Calculated properties

[r²SCAN] indium gallium oxide (amorphous, 1 In per 1 Ga), Ga atom (bonded to 4 O; 3.97 Å from the defect) at an O vacancy (charge +2; the missing O was bonded to 2 In and 1 Ga; nearest metals In at 1.9 Å, In at 2.3 Å, Ga at 2.6 Å, Ga at 3.1 Å and In at 3.2 Å) (remark: not checked against measurements; a learned potential made the glass; without the cell's charged background, about 0.2 eV higher per unit of positive charge; with the core hole its sign may differ): initial-state gallium 1s core-electron binding energy minus its mean value in the film without defects = 0.02 eV, initial-state gallium 1s core-electron binding energy minus that of the same atom without the defect = 0.04 eV
[r²SCAN] amorphous InGaZnO_x (In/Ga/Zn molar ratio 2/3/1), Ga atom (bonded to 5 O; 3.95 Å from the defect) at interstitial H (charge -1; as a hydroxyl; nearest metals Ga at 2.3 Å, Zn at 2.5 Å, In at 2.6 Å, Ga at 3.1 Å and In at 3.1 Å) (remark: not checked against measurements; a learned potential made the glass; metals trap two of the electrons, and in HSE06 such forms are almost never as stable as charge +1; includes a lasting rearrangement of the glass; without the cell's charged background, about 0.2 eV higher per unit of positive charge; with the core hole its sign may differ): initial-state gallium 1s core-electron binding energy minus its mean value in the film without defects = 0.18 eV, initial-state gallium 1s core-electron binding energy minus that of the same atom without the defect = 0.25 eV
[r²SCAN] amorphous InGaZnO_x (In/Ga/Zn molar ratio 1/3/6), Ga atom (bonded to 4 O; 3.42 Å from the defect) at an O vacancy (charge +2; the missing O was bonded to 1 Ga and 3 Zn; nearest metals Ga at 2.0 Å, Zn at 2.1 Å, Zn at 2.7 Å, Zn at 2.8 Å and Ga at 3.4 Å) (remark: not checked against measurements; a learned potential made the glass; without the cell's charged background, about 0.2 eV higher per unit of positive charge; with the core hole its sign may differ): initial-state gallium 1s core-electron binding energy minus its mean value in the film without defects = 0.33 eV, initial-state gallium 1s core-electron binding energy minus that of the same atom without the defect = 0.21 eV
[r²SCAN] amorphous InGaZnO_x (In/Ga/Zn molar ratio 1/3/2), Ga atom (bonded to 4 O; 3.00 Å from the defect) at interstitial H (charge -1; as a hydroxyl; nearest metals Ga at 2.4 Å, Zn at 2.4 Å, In at 2.7 Å, Ga at 3.0 Å and Ga at 3.0 Å) (remark: not checked against measurements; a learned potential made the glass; metals trap two of the electrons, and in HSE06 such forms are almost never as stable as charge +1; without the cell's charged background, about 0.2 eV higher per unit of positive charge; with the core hole its sign may differ): initial-state gallium 1s core-electron binding energy minus its mean value in the film without defects = 0.06 eV, initial-state gallium 1s core-electron binding energy minus that of the same atom without the defect = 0.02 eV
[r²SCAN] amorphous InGaZnO_x (In/Ga/Zn molar ratio 1/4/1), Ga atom (bonded to 5 O; 3.85 Å from the defect) at an O vacancy (charge 0; the missing O was bonded to 1 In, 1 Ga and 2 Zn; nearest metals Zn at 1.7 Å, In at 1.7 Å, Zn at 1.8 Å, Ga at 2.4 Å and Ga at 3.6 Å) (remark: not checked against measurements; a learned potential made the glass; with the core hole its sign may differ): initial-state gallium 1s core-electron binding energy minus its mean value in the film without defects = 0.08 eV, initial-state gallium 1s core-electron binding energy minus that of the same atom without the defect = 0.21 eV
[r²SCAN] amorphous In-Ga oxide (In:Ga = 3:1), Ga atom (neighbours O at 1.87, 1.93, 1.96 and 1.96 Å; H at 1.73 Å; nearest metal Ga at 3.03 Å; 1.72 Å from the defect) at interstitial H (charge -1; as H on metal; nearest metals Ga at 1.7 Å, In at 2.3 Å, Ga at 2.9 Å, Ga at 3.2 Å and In at 3.3 Å) (remark: not checked against measurements; a learned potential made the glass; usually not the lowest form at this charge; without the cell's charged background, about 0.2 eV higher per unit of positive charge; with the core hole its sign may differ): initial-state gallium 1s core-electron binding energy minus its mean value in the film without defects = -0.33 eV, initial-state gallium 1s core-electron binding energy minus that of the same atom without the defect = -0.16 eV
[r²SCAN] amorphous InGaZnO_x (In/Ga/Zn molar ratio 1/1/4), Ga atom (bonded to 5 O and 1 H; to 5 O without the defect; 1.85 Å from the defect) at interstitial H (charge -1; as H on metal; nearest metals Zn at 1.8 Å, Ga at 1.8 Å, Zn at 2.2 Å, Zn at 2.5 Å and Zn at 2.7 Å) (remark: not checked against measurements; a learned potential made the glass; usually not the lowest form at this charge; without the cell's charged background, about 0.2 eV higher per unit of positive charge; with the core hole its sign may differ): initial-state gallium 1s core-electron binding energy minus its mean value in the film without defects = 0.16 eV, initial-state gallium 1s core-electron binding energy minus that of the same atom without the defect = -0.01 eV
[r²SCAN] amorphous InGaZnO_x (In/Ga/Zn molar ratio 5/1/6), Ga atom (bonded to 4 O; 3.55 Å from the defect) at an O vacancy with one H 2.6 Å away (charge -1; as H on metal; the missing O was bonded to 2 In and 2 Zn; the metals nearest to the vacant site are In at 1.6 Å, In at 1.9 Å, Zn at 2.6 Å, Zn at 2.7 Å and Zn at 2.9 Å) (remark: not checked against measurements; a learned potential made the glass; it may ionize in a larger cell; metals trap two of the electrons, and in HSE06 such forms are almost never as stable as charge +1; without the cell's charged background, about 0.2 eV higher per unit of positive charge; with the core hole its sign may differ): initial-state gallium 1s core-electron binding energy minus its mean value in the film without defects = -0.71 eV, initial-state gallium 1s core-electron binding energy minus that of the same atom without the defect = -0.07 eV
[r²SCAN] amorphous InGaZnO4 quenched at 3 K/ps, Ga atom (bonded to 5 O; 3.30 Å from the defect) at interstitial H (charge +1; as a hydroxyl; nearest metals Ga at 2.4 Å, Zn at 2.5 Å, In at 2.9 Å, Zn at 3.0 Å and Ga at 3.3 Å) (remark: not checked against measurements; a learned potential made the glass; without the cell's charged background, about 0.2 eV higher per unit of positive charge; with the core hole its sign may differ): initial-state gallium 1s core-electron binding energy minus its mean value in the film without defects = -0.21 eV, initial-state gallium 1s core-electron binding energy minus that of the same atom without the defect = 0.05 eV
[r²SCAN] indium gallium oxide (amorphous, 1 In per 5 Ga), Ga atom (bonded to 4 O; 3.26 Å from the defect) at an O vacancy (charge 0; the missing O was bonded to 3 Ga; nearest metals Ga at 1.4 Å, Ga at 1.7 Å, Ga at 2.8 Å, Ga at 3.1 Å and Ga at 3.3 Å) (remark: not checked against measurements; a learned potential made the glass; includes a lasting rearrangement of the glass; with the core hole its sign may differ): initial-state gallium 1s core-electron binding energy minus its mean value in the film without defects = 0.02 eV, initial-state gallium 1s core-electron binding energy minus that of the same atom without the defect = 0.10 eV
[r²SCAN] amorphous InGaZnO_x (In/Ga/Zn molar ratio 3/2/1), Ga atom (bonded to 5 O; 3.19 Å from the defect) at interstitial H (charge -1; as a hydroxyl; nearest metals Ga at 2.4 Å, In at 2.8 Å, In at 3.0 Å, In at 3.2 Å and Ga at 3.2 Å) (remark: not checked against measurements; a learned potential made the glass; it may ionize in a larger cell; metals trap two of the electrons, and in HSE06 such forms are almost never as stable as charge +1; includes a lasting rearrangement of the glass; without the cell's charged background, about 0.2 eV higher per unit of positive charge; with the core hole its sign may differ): initial-state gallium 1s core-electron binding energy minus its mean value in the film without defects = -0.10 eV, initial-state gallium 1s core-electron binding energy minus that of the same atom without the defect = -0.12 eV
[r²SCAN] gallium zinc oxide (amorphous, 1 Ga per 1 Zn), Ga atom (bonded to 4 O; 3.26 Å from the defect) at an O vacancy (charge 0; the missing O was bonded to 1 Ga and 2 Zn; nearest metals Ga at 1.4 Å, Zn at 1.5 Å, Zn at 1.8 Å, Ga at 3.3 Å and Ga at 3.4 Å) (remark: not checked against measurements; a learned potential made the glass; with the core hole its sign may differ): initial-state gallium 1s core-electron binding energy minus its mean value in the film without defects = 0.00 eV, initial-state gallium 1s core-electron binding energy minus that of the same atom without the defect = -0.06 eV
[r²SCAN] gallium zinc oxide (amorphous, 1 Ga per 2 Zn), Ga atom (bonded to 5 O; 2.98 Å from the defect) at an O vacancy (charge +2; the missing O was bonded to 2 Ga and 1 Zn; nearest metals Zn at 2.8 Å, Ga at 2.9 Å, Ga at 3.0 Å, Zn at 3.0 Å and Ga at 3.3 Å) (remark: not checked against measurements; a learned potential made the glass; includes a lasting rearrangement of the glass; without the cell's charged background, about 0.2 eV higher per unit of positive charge; with the core hole its sign may differ): initial-state gallium 1s core-electron binding energy minus its mean value in the film without defects = 0.27 eV, initial-state gallium 1s core-electron binding energy minus that of the same atom without the defect = 0.24 eV
[r²SCAN] gallium zinc oxide (amorphous, 2 Ga per 1 Zn), Ga atom (bonded to 4 O; 2.90 Å from the defect) at interstitial H (charge +1; as a hydroxyl; nearest metals Zn at 2.3 Å, Ga at 2.4 Å, Ga at 2.9 Å, Zn at 3.0 Å and Ga at 3.1 Å) (remark: not checked against measurements; a learned potential made the glass; includes a lasting rearrangement of the glass; without the cell's charged background, about 0.2 eV higher per unit of positive charge; with the core hole its sign may differ): initial-state gallium 1s core-electron binding energy minus its mean value in the film without defects = 0.22 eV, initial-state gallium 1s core-electron binding energy minus that of the same atom without the defect = 0.03 eV
[r²SCAN] amorphous In-Ga-Zn oxide (In:Ga:Zn = 2:1:1), Ga atom (bonded to 4 O; 3.70 Å from the defect) at interstitial H (charge -1; as H on metal; nearest metals In at 1.8 Å, In at 2.7 Å, Zn at 2.8 Å, Zn at 2.9 Å and Zn at 3.5 Å) (remark: not checked against measurements; a learned potential made the glass; usually not the lowest form at this charge; without the cell's charged background, about 0.2 eV higher per unit of positive charge; with the core hole its sign may differ): initial-state gallium 1s core-electron binding energy minus its mean value in the film without defects = -0.17 eV, initial-state gallium 1s core-electron binding energy minus that of the same atom without the defect = -0.01 eV
[r²SCAN] a-Ga2O3, Ga atom (bonded to 5 O; 3.69 Å from the defect) at an O vacancy (charge 0; the missing O was bonded to 3 Ga; nearest metals Ga at 1.6 Å, Ga at 1.8 Å, Ga at 2.1 Å, Ga at 3.1 Å and Ga at 3.3 Å) (remark: not checked against measurements; a learned potential made the glass; with the core hole its sign may differ): initial-state gallium 1s core-electron binding energy minus its mean value in the film without defects = 0.25 eV, initial-state gallium 1s core-electron binding energy minus that of the same atom without the defect = 0.09 eV
[r²SCAN] gallium zinc oxide (amorphous, 5 Ga per 1 Zn), Ga atom (bonded to 4 O; to 5 O without the defect; 2.53 Å from the defect) at an O vacancy holding two H (charge +2; as one H on metal and a hydroxyl; the missing O was bonded to 3 Ga; nearest metals Ga at 1.6 Å, Ga at 2.6 Å, Ga at 3.0 Å, Ga at 3.3 Å and Ga at 3.3 Å) (remark: not checked against measurements; a learned potential made the glass; without the cell's charged background, about 0.2 eV higher per unit of positive charge; with the core hole its sign may differ): initial-state gallium 1s core-electron binding energy minus its mean value in the film without defects = 0.22 eV, initial-state gallium 1s core-electron binding energy minus that of the same atom without the defect = 0.22 eV
[r²SCAN] amorphous In-Ga-Zn oxide (In:Ga:Zn = 1:1:2), Ga atom (bonded to 4 O; 3.93 Å from the defect) at interstitial H (charge -1; as H on metal; nearest metals Ga at 1.6 Å, In at 2.2 Å, Zn at 2.6 Å, Zn at 2.7 Å and Ga at 3.6 Å) (remark: not checked against measurements; a learned potential made the glass; usually not the lowest form at this charge; includes a lasting rearrangement of the glass; without the cell's charged background, about 0.2 eV higher per unit of positive charge; with the core hole its sign may differ): initial-state gallium 1s core-electron binding energy minus its mean value in the film without defects = 0.06 eV, initial-state gallium 1s core-electron binding energy minus that of the same atom without the defect = 0.39 eV
[r²SCAN] amorphous InGaZnO_x (In/Ga/Zn molar ratio 3/1/1), Ga atom (with a share of the trapped electrons; neighbours O at 1.86, 1.90 and 1.92 Å; nearest metal In at 2.66 Å; 1.82 Å from the defect) at an O vacancy (charge 0; the missing O was bonded to 2 In and 1 Ga; nearest metals In at 1.4 Å, Ga at 1.8 Å, In at 2.9 Å, In at 3.3 Å and Zn at 3.5 Å) (remark: not checked against measurements; a learned potential made the glass; includes a lasting rearrangement of the glass; with the core hole its sign may differ): initial-state gallium 1s core-electron binding energy minus its mean value in the film without defects = 0.48 eV, initial-state gallium 1s core-electron binding energy minus that of the same atom without the defect = 0.30 eV
[r²SCAN] amorphous In-Ga-Zn oxide (In:Ga:Zn = 2:1:3), Ga atom (neighbours O at 1.85, 1.86 and 1.90 Å; H at 1.57 Å; nearest metal Zn at 3.03 Å; 1.57 Å from the defect) at an O vacancy holding one H (charge +1; as H on metal; the missing O was bonded to 1 Ga and 2 Zn; nearest metals Ga at 1.8 Å, Zn at 1.9 Å, Zn at 2.1 Å, Zn at 2.9 Å and Ga at 3.3 Å) (remark: not checked against measurements; a learned potential made the glass; without the cell's charged background, about 0.2 eV higher per unit of positive charge; with the core hole its sign may differ): initial-state gallium 1s core-electron binding energy minus its mean value in the film without defects = 0.45 eV, initial-state gallium 1s core-electron binding energy minus that of the same atom without the defect = 0.61 eV
[r²SCAN] amorphous InGaZnO_x (In/Ga/Zn molar ratio 2/1/2), Ga atom (bonded to 4 O; 3.69 Å from the defect) at interstitial H (charge +1; as a hydroxyl; nearest metals Ga at 2.4 Å, Zn at 2.4 Å, Ga at 2.9 Å, Zn at 3.0 Å and In at 3.3 Å) (remark: not checked against measurements; a learned potential made the glass; without the cell's charged background, about 0.2 eV higher per unit of positive charge; with the core hole its sign may differ): initial-state gallium 1s core-electron binding energy minus its mean value in the film without defects = -0.13 eV, initial-state gallium 1s core-electron binding energy minus that of the same atom without the defect = -0.01 eV
[r²SCAN] indium gallium oxide (amorphous, 1 In per 2 Ga), Ga atom (bonded to 5 O; 2.35 Å from the defect) at interstitial H (charge +1; as a hydroxyl; nearest metals Ga at 2.3 Å, Ga at 2.4 Å, In at 2.8 Å, Ga at 3.0 Å and Ga at 3.0 Å) (remark: not checked against measurements; a learned potential made the glass; without the cell's charged background, about 0.2 eV higher per unit of positive charge; with the core hole its sign may differ): initial-state gallium 1s core-electron binding energy minus its mean value in the film without defects = 0.17 eV, initial-state gallium 1s core-electron binding energy minus that of the same atom without the defect = 0.33 eV
[r²SCAN] amorphous InGaZnO_x (In/Ga/Zn molar ratio 4/2/3), Ga atom (neighbours O at 1.82, 1.87 and 1.89 Å; H at 1.58 Å; nearest metal Zn at 3.20 Å; 1.58 Å from the defect) at an O vacancy with one H 3.4 Å away (charge -1; as H on metal; the missing O was bonded to 1 In, 1 Ga and 2 Zn; the metals nearest to the vacant site are In at 1.4 Å, In at 2.1 Å, In at 2.1 Å, Zn at 3.0 Å and Ga at 3.4 Å) (remark: not checked against measurements; a learned potential made the glass; metals trap two of the electrons, and in HSE06 such forms are almost never as stable as charge +1; without the cell's charged background, about 0.2 eV higher per unit of positive charge; with the core hole its sign may differ): initial-state gallium 1s core-electron binding energy minus its mean value in the film without defects = 0.46 eV, initial-state gallium 1s core-electron binding energy minus that of the same atom without the defect = -0.07 eV